Simulation summary

HfZr2S6(11-20) in P-3m1, no. 164, 4.7 Å film by DFT-r2SCAN -> CBM depth below vacuum 4.79 eV
Nowotny–Juza LiZnAs(110), 16.6 Å film by DFT-HSE06 -> CBM depth below vacuum 2.82 eV
La4Br5Cl(010) in C2/m, no. 12, 4.0 Å film by DFT-HSE06 (remark: doubtful: this k-mesh is coarse for a metal) -> CBM depth below vacuum 2.03 eV
CdHg2S3(100) in I-4m2, no. 119, 6.2 Å film by DFT-PBEsol -> CBM depth below vacuum 4.54 eV
InAl4N2P3(11-20) in R3m, no. 160, 5.5 Å film by r2SCAN+rVV10 -> CBM depth below vacuum 4.39 eV
La2PbI2 in R-3m, no. 166, two-dimensional crystal, 2 layers by r2SCAN+rVV10+SOC -> CBM depth below vacuum 4.04 eV
CsAgCl2(100) in P4/nmm, no. 129, 7.4 Å film by DFT (LDA) -> CBM depth below vacuum 2.84 eV
BaZnP(110) in C2/m, no. 12, 11.7 Å film by DFT-HSE06 (remark: doubtful: this k-mesh is coarse for a metal) -> CBM depth below vacuum 2.19 eV